crystal; space group; system; method; remark; result
AlSi2TaO8; No. 119; -; DFT (LDA); -; "lattice constant a 6.219 Å; lattice constant c 5.932 Å; density 5.676 g/cm³; mean distance to the nearest neighbour 1.677 Å; mean distance from Si to its 4 nearest neighbours 1.622 Å"
ordered W0.5Mo0.5Te2; No. 187; Bi dopant on a Te site (Bi_Te) (next to 3 W), site fraction 1/16; PET-MAD-S 1.6 (machine-learned potential); doubtful: it includes the strain energy of another functional's geometry; substitution energy 1.1 eV
Cu3Au-type Ag3Au; -; -; SevenNet-l3i5 (machine-learned potential); -; volume 18 Å³/atom
HgZnSnS4; No. 82; -; DFT-PBEsol; -; volume 24 Å³/atom